Computed values

In2TiO5 [Pnma, #62], Ti on the In site, Wyck. 4c, x/a = 0.17, y/b = 0.25, z/c = 0.74 by r2SCAN with HSE06 band edges (remark: further charges may be stable) => PL band width W(300 K) for hole capture by the 0 state 0.60 eV